Simulation summary

| formula | symmetry | system | theory | remark | result |
|---|---|---|---|---|---|
| α-Al$_{2}$O$_{3}$ (0001), clean surface | - | etch step *OH + *OH → *O + H2O(g) (H2O forming from OH and a neighbouring OH; once the site has reacted with 2 HF), surface area of 1.37 nm² per cell | rev-vdW-DF2//r2SCAN+rVV10 | not checked against measurements; the initial surface may have a lower form | activation barrier 1.40 eV; reverse barrier (from the adsorbed products) 0.04 eV |
| monoclinic HfO$_{2}$(010) film with W(110) top and bottom electrodes and 5.6 × 10¹⁴ cm⁻² of extra oxygen | - | Hf atom (bonded to 7 O at 2.00 to 2.30 Å; bonded to the added O; 2.7 Å into the monoclinic HfO2(010) from the electrode's outer plane) at interstitial O (1.5 Å into the monoclinic HfO2(010) from the electrode's outer plane) in a stack | PBEsol ΔSCF on r2SCAN geometries | atoms' shifts narrowly missed their lab check; one small model of the interface; without the defect, a final state screened by an electron from the metal, up to 1 eV under the poorly screened one; a final state screened by an electron from the metal, up to 1 eV under the poorly screened one; the frozen core made Hf's shifts 21% too large in test molecules | core-level Hf 4f binding-energy shift (relative to the same atom without the defect) -0.04 eV; initial-state part of the Hf 4f shift (relative to the same atom without the defect) -0.17 eV; final-state (screening) part of the Hf 4f shift (relative to the same atom without the defect) 0.13 eV |
| otherwise H-covered Si(001)-2×1 | - | reaction SiH2Cl* + H* → SiH2* + HCl(g) (elimination from an adsorbed fragment; the group's Cl leaves with the other site's H, and its Si atom bonds to that site) at neighbouring atoms of two dimers in one row (Ge-SiH2Cl and Ge-H), 2.36 nm² cell | RPBE//r2SCAN+rVV10 | not checked against measurements | activation barrier (from the start of the path) 2.50 eV; reverse barrier (from the adsorbed products) 0.91 eV |
| methylated amorphous SiO$_{2}$ as a model for SiOCH, with 2.8 Si–CH$_{3}$ nm⁻² and 1.4 OH nm⁻² | - | reaction O-H* + TaCl5 → O-TaCl4* + HCl, A = 1.45 nm² per cell | r2SCAN+rVV10 | this method missed its lab check on barriers; one patch of a glass that a learned potential made; the slab may have a lower form | activation barrier (from the adsorbed state) 0.64 eV; transition-state energy (relative to the separated reactants) -0.34 eV |
| an extra Pb atom in amorphous InGaZnO4 | - | mean over cells' lowest sites | DD-PBE0 on r2SCAN geometries | not checked against measurements; a learned potential made the glass | transition level above valence band (+4/+2) 1.24 eV |
| hydrogenated amorphous silicon, with 10% H (modelled as H12Si108) | - | reaction Si-Si + H2 → Si-H + H-Si of one molecule with one Si-Si bond, at one 2.34 Å bond picked for a low transition state, with the attacked Si bonded to 4 Si, and the leaving Si to 4 Si at angles of 93°, 104° and 139° to the bond, with the molecule beside it, before it reacts | r2SCAN+rVV10 | a learned potential made the glass | Bader charge of the attacked Si -0.02 e; Bader charge of the leaving Si 0.07 e; Bader charge of the molecule's attacking H -0.06 e; Bader charge of the transferred H -0.02 e |
| clean amorphous InGaZnO$_{4}$ | - | surface Zn atom (bonded to 3 O, and to N of the adsorbate; 1.6 Å below the adsorbate-free surface's top heavy atom) beside intact adsorbed NH3, surface coverage 0.86 nm⁻² | PBEsol ΔSCF on r2SCAN+rVV10 geometries | its lab check passed, but had no case like this; one small patch, and a learned potential made the glass | core-level Zn 2p3/2 binding-energy shift (relative to the substrate's own line) 0.40 eV |
| cubic wolfram (W) | Im$\bar{3}$m | [110] compression with full transverse and shear relaxation | DFT-r2SCAN | not checked against measurements | ideal compressive strength (first peak of the true stress) 39.5 GPa; engineering compressive strain at the peak stress 11.2 %; ratio of the ideal strength to the Young's modulus 0.095 |
| 4H-carborundum | - | H interstitial defect (H$_{i}$), 4H polytype, charge state +1 | r2SCAN + T-matrix | not checked against measurements; the defect's scattering is probably a little low; a weak resonance can come from the cell's size; rough, as an atom is too loosely held to be harmonic | resonant phonon-scattering frequency 4.1 THz |
| gaseous VCl4 | - | name: vanadium tetrachloride | PBE0-D3(BJ)//ωB97X-D3(BJ) | not checked against measurements | vertical ionization energy 9.44 eV; adiabatic ionization energy 9.27 eV; vertical electron affinity 3.50 eV; adiabatic electron affinity 3.98 eV; anion vertical detachment energy 4.39 eV |
| HfO$_{2}$ in the polar orthorhombic phase (space group Pca2_1, No. 29) with uncompensated V_O on 4.69% of O sites | - | σ = 0, Hf$_{32}$O$_{61}$ simulation cell, monodomain, direction 1 = longest axis, direction 3 = +P defined from the fluorite structure | r2SCAN+rVV10 | not checked against measurements | piezoelectric constant d33 -3.9 pm/V; piezoelectric constant d31 -1.6 pm/V; piezoelectric constant d32 -1.8 pm/V; piezoelectric constant d15 -1.6 pm/V; piezoelectric constant d24 6.8 pm/V; piezoelectric constant d33,f of a clamped film (along c) -5.06 pm/V |
| TaC | Fm-3m | Ag on C's site, rich limits set by the pure elements or spontaneous vacancies, ignoring other compounds | PBEsol on r2SCAN geometries | not checked against measurements | solution energy (Ta-rich, Ag from bulk Ag) 5.31 eV; solution energy (C-rich, Ag from bulk Ag) 5.74 eV |
| NH2 adsorbed on Ru(0001) precovered with 1.3 chd per nm² | - | 1.59 nm² cell, chd: 1,3-cyclohexadiene | rev-vdW-DF2 | the search may have missed a lower arrangement of the layer | net Bader charge on the adsorbate -0.36 e; work function change on adsorption -0.19 eV; highest harmonic wavenumber of the adsorbate 3406 cm-1 |
| gas-phase dissociative electron attachment e⁻ + SiMe2(NH2)2 → SiMe2(NH2)⁻ + NH2 | - | - | B2GP-PLYP-D3(BJ)//ωB97X-D3(BJ) | not checked against measurements | thermochemical threshold energy at 0 K 3.94 eV |
| substitutional H on an O site in amorphous indium zinc oxide (In/Zn = 5/1) | - | defect charge +1, three In–H bonds of 2.02, 2.13 and 2.40 Å, nearest O at 2.56 Å from H | DFT-r2SCAN | a learned potential made the glass; this method's wavenumbers just missed their lab check | highest harmonic wavenumber of H 1191 cm-1; Bader charge of H -0.52 e |
| Ga$_{2}$O$_{3}$ (amorphous) | - | Ga atom (neighbours O at 1.85, 1.85, 1.87 and 1.88 Å; nearest metal Ga at 3.09 Å; 4.12 Å from the defect) at an O vacancy (charge +1; the missing O was bonded to 3 Ga; nearest metals Ga at 1.8 Å, Ga at 2.1 Å, Ga at 3.0 Å, Ga at 3.2 Å and Ga at 3.3 Å) | LAK on r2SCAN geometries | a learned potential made the glass; this form is never the stable one in HSE06 | net s spin on the atom (in its PAW sphere) 0.002 electrons; net p spin on the atom (in its PAW sphere) 0.002 electrons; net d spin on the atom (in its PAW sphere) 0.001 electrons |